Calculated properties

[GGA-PBE] Sr5Si3 (space group Fmmm, #69), V_Sr[0] defect (4-fold site), 32-atom host supercell: average outward displacement of the defect's nearest neighbors = 0.138 Å, maximum change in position of a host atom = 0.243 Å